First-principles data

According to Boltzmann equation in r2SCAN+U+rVV10, rock salt MgO has a share of the lattice thermal conductivity that is tunnelling between modes at 300 K by the Boltzmann equation in r2SCAN+U of 0.35 %, a lattice thermal conductivity in its worst direction at 300 K by the Boltzmann equation in r2SCAN+U of 62.62 W/(m K), a ratio of the best direction's lattice thermal conductivity to the worst's at 300 K by the Boltzmann equation in r2SCAN+U of 1.00, a mean width of the phonons, as a share of their frequency, at 300 K by the Boltzmann equation in r2SCAN+U of 0.66 % and a mean lattice thermal conductivity in r2SCAN+U with dispersion forces at 300 K of 62.6 W/(m K). When MgO (Fm-3m) is measured, the thermal conductivity is 36 W/(m K) (approximate value).
At the Boltzmann equation in r2SCAN+U level, rhombohedral perovskite LaCuO$_{3}$ shows a share of the lattice thermal conductivity that is tunnelling between modes at 300 K by the Boltzmann equation in r2SCAN+U of 12.20 % and a mean width of the phonons, as a share of their frequency, at 300 K by the Boltzmann equation in r2SCAN+U of 3.21 %.
According to Boltzmann equation in r2SCAN+U, Mg1 O7 V3 in Pnma has a share of the lattice thermal conductivity that is tunnelling between modes at 300 K by the Boltzmann equation in r2SCAN+U of 28.38 % and a mean width of the phonons, as a share of their frequency, at 300 K by the Boltzmann equation in r2SCAN+U of 4.23 %.
At the Boltzmann equation in r2SCAN+U level, As1 Ni1 O3 in P1 shows a share of the lattice thermal conductivity that is tunnelling between modes at 300 K by the Boltzmann equation in r2SCAN+U of 3.71 % and a mean width of the phonons, as a share of their frequency, at 300 K by the Boltzmann equation in r2SCAN+U of 1.95 %.
According to Boltzmann equation in r2SCAN+U, Mn2 O4 Ti1 in P4$_{3}$22 has a share of the lattice thermal conductivity that is tunnelling between modes at 300 K by the Boltzmann equation in r2SCAN+U of 10.00 % and a mean width of the phonons, as a share of their frequency, at 300 K by the Boltzmann equation in r2SCAN+U of 3.10 %.
According to Boltzmann equation in r2SCAN+U, α-MnO$_{2}$ has a share of the lattice thermal conductivity that is tunnelling between modes at 300 K by the Boltzmann equation in r2SCAN+U of 0.37 % and a mean width of the phonons, as a share of their frequency, in r2SCAN+U at 300 K of 0.4 %.
At the Boltzmann equation in r2SCAN+U level, Cu2 O3 in R$\bar{3}$c shows a share of the lattice thermal conductivity that is tunnelling between modes at 300 K by the Boltzmann equation in r2SCAN+U of 1.00 % and a mean width of the phonons, as a share of their frequency, in r2SCAN+U at 300 K of 0.8 %.
According to Boltzmann equation in r2SCAN+U, Li2NiO2F in C2/m has a share of the lattice thermal conductivity that is tunnelling between modes at 300 K by the Boltzmann equation in r2SCAN+U of 8.78 % and a mean width of the phonons, as a share of their frequency, at 300 K by the Boltzmann equation in r2SCAN+U of 3.51 %.
According to Boltzmann equation in r2SCAN+U, B2 Co1 Cu2 O6 in P2$_{1}$/c has a share of the lattice thermal conductivity that is tunnelling between modes at 300 K by the Boltzmann equation in r2SCAN+U of 13.94 % and a mean width of the phonons, as a share of their frequency, at 300 K by the Boltzmann equation in r2SCAN+U of 2.17 %.
According to Boltzmann equation in r2SCAN+U, Cu3 O14 V4 Zn1 in P1 has a share of the lattice thermal conductivity that is tunnelling between modes at 300 K by the Boltzmann equation in r2SCAN+U of 38.79 % and a mean width of the phonons, as a share of their frequency, at 300 K by the Boltzmann equation in r2SCAN+U of 4.89 %.
According to Boltzmann equation in r2SCAN+U, Cu2 O7 Sr4 in P2$_{1}$/c has a share of the lattice thermal conductivity that is tunnelling between modes at 300 K by the Boltzmann equation in r2SCAN+U of 10.40 %, a ratio of the lattice thermal conductivity in r2SCAN+U at 300 K in the best direction to that in the worst of 1.34, a lattice thermal conductivity in r2SCAN+U at 300 K in the worst direction of 3.31 W/(m K), a mean width of the phonons, as a share of their frequency, in r2SCAN+U at 300 K of 2.9 % and a mean lattice thermal conductivity at 300 K by the Boltzmann equation in r2SCAN+U of 3.77 W/(m K).
According to Boltzmann equation in r2SCAN+U, SrFe2(SeO3)4 in P2/m has a share of the lattice thermal conductivity that is tunnelling between modes at 300 K by the Boltzmann equation in r2SCAN+U of 9.72 % and a mean width of the phonons, as a share of their frequency, at 300 K by the Boltzmann equation in r2SCAN+U of 2.44 %.
At the Boltzmann equation in r2SCAN+U level, delafossite CuFeO2 in R-3m shows a share of the lattice thermal conductivity that is tunnelling between modes at 300 K by the Boltzmann equation in r2SCAN+U of 1.00 % and a mean width of the phonons, as a share of their frequency, in r2SCAN+U at 300 K of 2.0 %.
At the Boltzmann equation in r2SCAN+U level, Ba2 O9 V3 in P2$_{1}$ shows a share of the lattice thermal conductivity that is tunnelling between modes at 300 K by the Boltzmann equation in r2SCAN+U of 41.92 % and a mean width of the phonons, as a share of their frequency, in r2SCAN+U at 300 K of 5.2 %.
According to Boltzmann equation in r2SCAN+U, FeVMoO7 in P-1 has a share of the lattice thermal conductivity that is tunnelling between modes at 300 K by the Boltzmann equation in r2SCAN+U of 35.44 % and a mean width of the phonons, as a share of their frequency, at 300 K by the Boltzmann equation in r2SCAN+U of 5.48 %.
According to Boltzmann equation in r2SCAN+U, FeSO4 in Pnma has a share of the lattice thermal conductivity that is tunnelling between modes at 300 K by the Boltzmann equation in r2SCAN+U of 15.34 % and a mean width of the phonons, as a share of their frequency, in r2SCAN+U at 300 K of 3.1 %.
At the Boltzmann equation in r2SCAN+U level, distorted infinite-layer CaFeO$_{2}$ shows a share of the lattice thermal conductivity that is tunnelling between modes at 300 K by the Boltzmann equation in r2SCAN+U of 4.77 % and a mean width of the phonons, as a share of their frequency, in r2SCAN+U at 300 K of 2.5 %.
At the Boltzmann equation in r2SCAN+U level, Sr3Fe2O5 in Immm shows a share of the lattice thermal conductivity that is tunnelling between modes at 300 K by the Boltzmann equation in r2SCAN+U of 8.93 % and a mean width of the phonons, as a share of their frequency, at 300 K by the Boltzmann equation in r2SCAN+U of 2.96 %.
According to Boltzmann equation in r2SCAN+U, Cr1 Cu1 O4 in Cmcm has a share of the lattice thermal conductivity that is tunnelling between modes at 300 K by the Boltzmann equation in r2SCAN+U of 6.00 % and a mean width of the phonons, as a share of their frequency, at 300 K by the Boltzmann equation in r2SCAN+U of 2.60 %.
At the Boltzmann equation in r2SCAN+U level, Ni1 O4 Te1 in P2$_{1}$/c shows a share of the lattice thermal conductivity that is tunnelling between modes at 300 K by the Boltzmann equation in r2SCAN+U of 1.00 % and a mean width of the phonons, as a share of their frequency, in r2SCAN+U at 300 K of 0.9 %.
At the Boltzmann equation in r2SCAN+U level, melilite-type K$_{2}$CoV$_{2}$O$_{7}$ shows a share of the lattice thermal conductivity that is tunnelling between modes at 300 K by the Boltzmann equation in r2SCAN+U of 39.56 % and a mean width of the phonons, as a share of their frequency, at 300 K by the Boltzmann equation in r2SCAN+U of 6.44 %.
According to Boltzmann equation in r2SCAN+U, Ba1 Co1 F1 O4 P1 in P2$_{1}$2$_{1}$2$_{1}$ has a share of the lattice thermal conductivity that is tunnelling between modes at 300 K by the Boltzmann equation in r2SCAN+U of 21.01 % and a mean width of the phonons, as a share of their frequency, at 300 K by the Boltzmann equation in r2SCAN+U of 3.32 %.
At the Boltzmann equation in r2SCAN+U level, SrCu(SeO3)2 in C2/c shows a share of the lattice thermal conductivity that is tunnelling between modes at 300 K by the Boltzmann equation in r2SCAN+U of 10.25 % and a mean width of the phonons, as a share of their frequency, in r2SCAN+U at 300 K of 2.4 %.
At the Boltzmann equation in r2SCAN+U level, B4 Ni3 O10 Zn1 in P1 shows a share of the lattice thermal conductivity that is tunnelling between modes at 300 K by the Boltzmann equation in r2SCAN+U of 8.00 % and a mean width of the phonons, as a share of their frequency, at 300 K by the Boltzmann equation in r2SCAN+U of 2.10 %.